Computed values

- K15BaO(CN2)7(OH) [Cm]: r²SCAN+rVV10 bulk modulus 36 GPa
- cubic Cs3KGe11Si12 [Pm-3n]: r²SCAN+rVV10 net moment 0.0 μB per atom
- rhombohedral ordered Sr0.8Ca0.2O [R-3m]: DFT (r2SCAN) energy of formation -3.0 eV per atom
- monoclinic yttrium platinum germanide Y16Pt7Ge8 [Pm]: DFT (PBEsol) density 7.91 g/cm³, energy above competing phases 36 meV/atom, states at Fermi level 0.51 per eV per atom
- rhombohedral zirconium monoarsenide [R3m]: DFT (PBEsol) bulk modulus 129 GPa
- monoclinic LiCa3GaAs2S2 [P2/m]: hybrid DFT (HSE06) computed least direct gap 1.39 eV, computed band gap with spin-orbit coupling 1.26 eV
- monoclinic manganese titanium oxide MnTi3O8 [C2/m]: r²SCAN+U density 3.62 g/cm³, energy above competing phases 56 meV/atom
- cubic potassium sodium bismuth telluride KNa2BiTe3 [P213]: r²SCAN+rVV10 computed least direct gap 1.81 eV
- triclinic lanthanum copper nickel oxide La12CuNi5O24 [P-1]: r²SCAN+U volume 14 Å³ per atom
- Cu2SeS [Pna21], (110) surface: DFT (r2SCAN) surface energy 0.5 J/m²
- cubic arsenic trisulfide [Fd-3m]: r²SCAN+rVV10 hole mass in the lightest direction 1.19 mₑ, hole mass in the heaviest direction 1.19 mₑ, distance from the holes' edge to the other spin's 0.00 eV, holes' distance to the next band at their edge 0.00 eV
- monoclinic magnesium hafnium titanium nitride Mg4HfTi3N8 [C2/m]: an optimally tuned hybrid (PBE-based) tuned share of exact exchange at short range 16.2 %, spread of the Wannier function that it's tuned on 1.76 Å²
- monoclinic Sr5O4(O2) [C2/m], (30-1) facet: DFT (r2SCAN) ionization potential 4.0 eV
- monoclinic Al15VTe8S16 [Pc]: r²SCAN+rVV10 energy of formation -1.0 eV per atom
- monoclinic Cd3Al2Si3P8 [Pc]: r²SCAN+rVV10 energy of formation -0.4 eV per atom
- tetragonal manganese iron vanadium nitride Mn15FeV4N20 [P4/m], neutral v_N center, N-rich: DFT (r2SCAN) defect formation energy 0.4 eV
- KBaSrYTi4O12 [Amm2]: hybrid DFT (HSE06) energy of formation -3.2 eV per atom
- monoclinic bismuth scandium oxide BiScO4 [P2/c], (101) facet: band alignment in G0W0 (on r²SCAN's bands) (remark: about 1.3 eV less on a face of like energy) ionisation energy by G0W0 at the most stable face 8.03 eV, electron affinity by G0W0 5.28 eV
- Sr3CaPt2 [C2/m]: DFT (r2SCAN) shear modulus 14 GPa, Young's modulus 37 GPa
- triclinic CsPd14AgBS2 [P1]: DFT (PBEsol) volume 18 Å³ per atom
- trigonal sodium scandium telluride Na2Sc3Te4 [P-3m1]: r²SCAN+rVV10 energy of formation -1.2 eV per atom
- cubic copper palladium sulfide Cu4Pd12S7 [I-43m]: DFT (r2SCAN) volume 16 Å³ per atom
- ScGaS3 [P31c]: r²SCAN+rVV10 density 3.19 g/cm³, energy above competing phases 29 meV/atom, cohesive energy 4.78 eV/atom
- Ca2Ag3SbO6 [C2/m]: the study of doping limits (r²SCAN, against HSE06's band edges) p-type doping limit above the valence-band top -0.15 eV, n-type doping limit below the conduction-band bottom 0.11 eV, lower doping limit -0.15 eV